According to DFT-r2SCAN, Y3GeN (Cmcm, orthorhombic) has a resistivity–mean free path product along the worst axis of 121 ×10⁻¹⁶ Ω m².
According to DFT-r2SCAN, Y4PtBi (P2_1/m, monoclinic) has a resistivity–mean free path product along the worst axis of 168 ×10⁻¹⁶ Ω m².
According to DFT-r2SCAN, SrCa2Ag (P4/mmm, tetragonal) has a resistivity–mean free path product along the worst axis of 60.6 ×10⁻¹⁶ Ω m².
According to DFT-r2SCAN, Ca2LaPd (Cmcm, orthorhombic) has a resistivity–mean free path product along the worst axis of 53.8 ×10⁻¹⁶ Ω m².
According to r2SCAN+rVV10, Sr8AgN2 (C2/m, monoclinic) has a resistivity–mean free path product along the worst axis of 108 ×10⁻¹⁶ Ω m².
At the r2SCAN+rVV10 level, Ba6PdAs2 (C2/m, monoclinic) shows a resistivity–mean free path product along the worst axis of 693 ×10⁻¹⁶ Ω m².
According to r2SCAN+rVV10, La3AuO (Cmcm) has a resistivity–mean free path product along the worst axis of 49.3 ×10⁻¹⁶ Ω m².
At the DFT-r2SCAN level, Sr2CaZn (P4mm, tetragonal) shows a resistivity–mean free path product along the worst axis of 33.0 ×10⁻¹⁶ Ω m² and a current spin polarization of 3 %.
According to r2SCAN+rVV10, Sr2RhN (P4/mmm, tetragonal) has a resistivity–mean free path product along the worst axis of 69.8 ×10⁻¹⁶ Ω m².
According to DFT-r2SCAN, La4YN4 (C2/m, monoclinic) has a resistivity–mean free path product along the worst axis of 37.8 ×10⁻¹⁶ Ω m².
According to DFT-r2SCAN, ordered Hf2.5Ti0.5Fe2 (P4/mmm, tetragonal) has a resistivity–mean free path product along the worst axis of 79.8 ×10⁻¹⁶ Ω m² and a current spin polarization of 1 %.
At the DFT-r2SCAN level, Sr4MgZn2 (R-3m, rhombohedral) shows a resistivity–mean free path product along the worst axis of 50.1 ×10⁻¹⁶ Ω m².